- gaseous Li(O2CH), name: (formato)lithium: binary-encounter-Bethe (BEB) theory on G0W0 levels//ωB97X-D3(BJ) (remark: not checked against measurements) total ionisation cross section σ_ion for 12 eV electrons 0.272 Å², total ionisation cross section σ_ion for 15 eV electrons 0.958 Å², total ionisation cross section σ_ion for 20 eV electrons 2.36 Å², total ionisation cross section σ_ion for 30 eV electrons 4.45 Å², total ionisation cross section σ_ion for 50 eV electrons 6.36 Å², total ionisation cross section σ_ion for 70 eV electrons 6.95 Å²
- gaseous CF3CF=CHF, name: (Z)-1,2,3,3,3-pentafluoropropene: binary-encounter-Bethe (BEB) theory on G0W0 levels//ωB97X-D3(BJ) (remark: not checked against measurements) total ionisation cross section σ_ion for 12 eV electrons 0.0602 Å², total ionisation cross section σ_ion for 15 eV electrons 0.299 Å², total ionisation cross section σ_ion for 20 eV electrons 1.44 Å², total ionisation cross section σ_ion for 30 eV electrons 4.62 Å², total ionisation cross section σ_ion for 50 eV electrons 8.34 Å², total ionisation cross section σ_ion for 70 eV electrons 9.94 Å²
- gaseous SF3Br, name: bromotrifluorosulfur: binary-encounter-Bethe (BEB) theory on Hartree-Fock orbitals with an ωB97M-V threshold (remark: not checked against measurements) total ionisation cross section σ_ion for 12 eV electrons 0.0233 Å², total ionisation cross section σ_ion for 15 eV electrons 0.584 Å²
- gaseous CaCl2, name: calcium dichloride: binary-encounter-Bethe (BEB) theory on G0W0 levels//ωB97X-D3(BJ) (remark: not checked against measurements) total ionisation cross section σ_ion for 12 eV electrons 0.497 Å², total ionisation cross section σ_ion for 15 eV electrons 2.62 Å², total ionisation cross section σ_ion for 20 eV electrons 5.43 Å², total ionisation cross section σ_ion for 30 eV electrons 8.66 Å², total ionisation cross section σ_ion for 50 eV electrons 10.7 Å², total ionisation cross section σ_ion for 70 eV electrons 10.7 Å²
- gaseous ZnMeF, name: fluoro(methyl)zinc: binary-encounter-Bethe (BEB) theory on G0W0 levels//ωB97X-D3(BJ) (remark: not checked against measurements) total ionisation cross section σ_ion for 12 eV electrons 0.0567 Å², total ionisation cross section σ_ion for 15 eV electrons 0.550 Å², total ionisation cross section σ_ion for 20 eV electrons 1.98 Å², total ionisation cross section σ_ion for 30 eV electrons 4.24 Å², total ionisation cross section σ_ion for 50 eV electrons 6.36 Å², total ionisation cross section σ_ion for 70 eV electrons 7.08 Å²